{"compound": "adsorbate-free rutile-type SnO2(110)", "system": "ordered monolayer of the carboxylic acid C9H18O2 (R-COOH → RCOO* + H*, R = octyl, H* on a surface anion)", "method": "BEEF-vdW on rev-vdW-DF2 geometries", "remark": "not checked against measurements; sensitive to the slab's thickness; a small difference, which magnifies errors; at one density or more, not every molecule is bonded to the surface; at one density or more, protons moved, so the layer isn't quite the equation's product", "reaction energy per added molecule (on going from 3.11 to 4.66 per nm², negative if favourable) [eV]": -0.7}